Simulation summary

Formula & Symmetry & Case & Theory & Remark & Result \\
\hline
gas-phase dissociative electron attachment e⁻ + GaMe2F → GaMe2⁻ + F & - & - & r2SCAN-D4//ωB97X-D3(BJ) & not checked against measurements & thermochemical threshold at 0 K 4.89 eV \\
adlayer of iPr-dad on Ni(111) & - & 1.32 nm² cell, iPr-dad: 1,4-diisopropyl-1,4-diazabutadiene & rev-vdW-DF2 & not checked against measurements; a forced packing, past saturation & average adsorption energy per adsorbate at a coverage of 3.0 nm⁻² (negative if bound) -0.82 eV \\
gas-phase dissociative electron attachment e⁻ + TaCl5(NHMe2) → TaCl4(NHMe2)⁻ + Cl & - & - & ωB97M-V//ωB97X-D3(BJ) & not checked against measurements & thermochemical threshold at 0 K 1.98 eV \\
BHN(C(CH3)(NCH(CH3)2))(CH(CH3)2) adsorbate on the (0001) face of cobalt & - & - & optB88-vdW//rev-vdW-DF2 & the same calculation in rev-vdW-DF2 missed its lab check & formation energy relative to BH3(g), NH3(g), CH4(g) and H2(g) 3.38 eV \\
the reactant complex of the gas-phase insertion RuOF4 + SiH2 → RuO(SiH2F)F3 & - & singlet & ωB97X-D3(BJ) & spin-contaminated & entropy minus the summed entropies of the isolated reactants, all at 1 bar and 298 K -113.5 J/(mol K); overall charge on the first reactant's atoms by Hirshfeld (stockholder) partitioning -0.27 e; magnitude of the net spin population on the first reactant's atoms 0.92 \\
gaseous CH3I & - & name: iodomethane & ωB97X-D3(BJ) & - & distance from the carbon centre to a ligand hydrogen atom 1.086 Å; carbon–iodine distance 2.121 Å; H–C–H angle 111 °; angle H-C-I 108 ° \\
the product complex of the gas-phase ligand exchange Mo(CH2CHCH2)Cp(CO)2 + BH3 → MoHCp(CO)2 + BH2CH2CHCH2 & - & singlet & PBE0-D3(BJ)//ωB97X-D3(BJ) & not checked against measurements & H(298 K) − ΣH(free reactants, 298 K) -84.3 kJ mol⁻¹ \\
vacant Si site near the SiO2/4H-SiC interface, SiO2 on both polar faces & - & 6.4 Å into the 4H-SiC from interface 2, the C face, (000-1), of 4H-SiC against SiO2, at a site bonded to 4 C, Fermi level at the VBM of 4H-SiC, against Si & r²SCAN & one site in one model; not checked against measurements & E_form(q = -1) 8.60 eV; E_form(q = -2) 10.60 eV; E_form(q = -3) 12.95 eV; E_form(q = -4) 15.77 eV \\
V_O–2H complex near the interface of a-Al2O3 on a-InGaZn4O7 & - & a-InGaZn4O7 side of interface 1, d = 6.4 Å & HISS & one site in one model; a lower structure may be missing; the passivant doesn't stay bonded at the defect; includes a wider rearrangement of the stack; not checked against measurements & binding energy against dissociation into 2 free H atoms (positive = bound), at EF = EV of amorphous InGaZn4O7 11.38 eV; total energy gain from adding 2 free H atoms, with the Fermi level in the middle of the gap of amorphous InGaZn4O7 7.99 eV \\
aqueous-phase deprotonation reaction [CoCl(H2O)5]²⁺ → [CoCl(OH)(H2O)4]⁺ + H⁺ & - & - & ωB97M-V/SMD//B3LYP-D4 with 12 explicit outer waters plus a DLPNO-CCSD(T) correction found without them & the same calculation in ωB97M-V/SMD missed its lab check; the method's mean absolute error on like measurements is 1.9 log units; a large T1 diagnostic; a species may have a lower form & pKa value at 25 °C 4.0 \\
gaseous SiF2I2 & - & partial pressure 10 Pa in 100 Pa of N2 & unimolecular rate theory on ωB97M(2)//PBE0-D3(BJ) & the same calculation in ωB97M-V missed its lab check on main-group rates & upper bound on the total one-step unimolecular decomposition rate constant, as log10(k/s⁻¹), at 100 °C -27.2; upper bound on the total one-step unimolecular decomposition rate constant, as log10(k/s⁻¹), at 200 °C -18.5; upper bound on the total one-step unimolecular decomposition rate constant, as log10(k/s⁻¹), at 300 °C -12.9; upper bound on the total one-step unimolecular decomposition rate constant, as log10(k/s⁻¹), at 400 °C -9.1; lower bound on the temperature at which the total one-step unimolecular decomposition rate reaches 0.01 s⁻¹ 745 °C \\
zinc-blende GaP & F-43m & Na on Ga's site, charge -2 & r²SCAN & - & distance of the sodium atom from its nominal lattice position 0.00 Å \\
surface decomposition of SiH2Br* to SiHBr* + H* on the Si termination of Mo3Si(110) & - & - & rev-vdW-DF2 & - & Si-H bond length in the transition state (breaking bond) 2.05 Å; absolute value of the transition-state imaginary frequency, frozen slab 441 1/cm; q_Bader(ads) at the TS -0.40 e; zero-point energy correction to the forward activation energy -0.07 eV \\
elementary step Ti(NH2)I4* → Ti(NH)I4* + H* at the N/Ti-terminated (100) surface of TiN & - & - & optB88-vdW//rev-vdW-DF2 & this method puts whole depositions too far uphill & ΔE_rxn (species adsorbed separately) 0.64 eV \\
Ti in the Mo Σ17 (530)[001] symmetric tilt GB (bcc) & - & 1 solute atom per 0.87 nm² & r²SCAN & only its sign was checked against measurements & Rice-Wang change in work of separation per solute atom, solute at its most stable site on either fracture surface (negative if embrittling) -0.35 eV; work of separation with solute minus that without, per area (solute at the most stable site of either fracture surface) -0.06 J/m2 \\
amorphous InGaZnO4 with a low mass density of 5.24 g cm⁻³ & - & O atom (bonded to 1 In and 2 Ga at 1.83 to 2.13 Å), non-defective cell, melt-quench realization 2 & LAK on r2SCAN geometries & such values missed their lab check; a learned potential made the glass & ¹⁷O quadrupolar coupling constant C_Q 3.39 MHz \\
O2 on Ru(0001) & - & - & rev-vdW-DF2 & some starts fell apart, so it may be short-lived & shortest adsorbate-to-substrate O–Ru bond distance 2.14 Å; O–O bond distance in the adsorbate 1.32 Å \\
the Σ25 (534)[11-2] symmetric tilt grain boundary in diamond-cubic Si & - & - & r²SCAN & not checked against measurements & grain boundary energy per unit area 0.846 J/m2; grain boundary excess volume per unit area 0.11 Å \\
gaseous Ga(OiPr)2 & - & name: diisopropoxogallium & ωB97X-D3(BJ) & - & Hirshfeld charge on Ga 0.42 e; Hirshfeld charge on each isopropoxo ligand -0.21 e; Hirshfeld atomic spin population of gallium 0.65; Hirshfeld spin population on each isopropoxo ligand 0.18 \\
gas-phase reaction ReCp(CO)3 → ReCp(CO)2 + CO & - & - & ωB97M(2)//PBE0-D3(BJ) & not checked against measurements & DH_298 (bond dissociation enthalpy) 290.2 kJ mol⁻¹ \\
amorphous HfO2 surface bearing 6.7 OH groups per nm² & - & reaction O-H* + HfCp(OMe)3 → O-Hf(C5H5)(OMe)2* + MeOH (HfCp(OMe)3 = (cyclopentadienyl)trimethoxohafnium), 1.19 nm² supercell & HSE06-D3(BJ)//r2SCAN+rVV10 & r2SCAN+rVV10 missed its lab check on barriers; one patch of a glass that a learned potential made & activation barrier from the adsorbed state 0.85 eV; ETS − E(separated reactants) -1.93 eV \\
Cl⁺ fragment ion production via e⁻ + Ge(SiCl3)Cl3 → Ge(SiCl3)Cl2 + Cl⁺ + 2e⁻ in the gas phase & - & - & B2GP-PLYP-D3(BJ)//ωB97X-D3(BJ) & not checked against measurements & thermochemical threshold at 0 K 16.70 eV \\
tetragonal P42/nmc ZrO2 with Sr and Mo substituting 3.12% and 3.12% of the cations, respectively & - & cell and ions relaxed to zero stress, single Zr30SrMoO64 SQS cell & LDA & not checked against measurements & orientationally averaged ε∞ 5.61 \\
hydrogen interstitial (H_i) in amorphous In-Ga oxide with In:Ga = 2:1 & - & in charge state +1, bonded as H–O(In)3 with O–In distances 2.19, 2.23, 2.40 Å, next O 2.24 Å from H & r²SCAN & a learned potential made the glass; this method's wavenumbers just missed their lab check & harmonic O–H bond-stretching wavenumber 3513 1/cm; O-H bond length 0.980 Å; net Bader charge of H 0.60 e \\